Within rev-vdW-DF2, solid Sc(C12H19N2)(C5H5)2 (C12H19N2 has SMILES CC(C)N=C([N-]C(C)C)C1=CC=CC1) (hypothetical molecular crystal isostructural with its yttrium counterpart, space group P21/c, 4 formula units per primitive cell) is found to have a mean Sc-N bond length of 2.206 Å, a mean Sc-C bond length of 2.512 Å, a shortest intermolecular C-H contact of 2.67 Å, a shortest intermolecular H-H contact of 2.21 Å and a shortest intermolecular C-C contact of 3.62 Å.